According to RPBE//r²SCAN+rVV10, the etch step (*O)3Si(OH) + HCl(g) + H2O(g) → (*O)3SiCl + H2O(g) + H2O(g) (HCl replacing OH, with H2O as the proton's relay) on amorphous SiO$_2$ surface with 4.1 OH nm⁻² (site with one Si atom initially bonded to four O atoms (1.59, 1.61, 1.64, 1.65 Å), 1.45 nm² surface cell) (remark: r2SCAN+rVV10 missed its lab check on barriers; a higher saddle may lie on the way; one patch of a glass that a learned potential made; one site of one small amorphous model; the saddle covers only a later part of the step; the surface is metastable, as it has a lower form) has an activation energy E$_a$, referenced to the adsorbed state of 1.18 eV, a transition-state energy relative to the separated reactants of 0.67 eV and a highest overall barrier between any state and a later state, with the desorption step counted of 1.18 eV.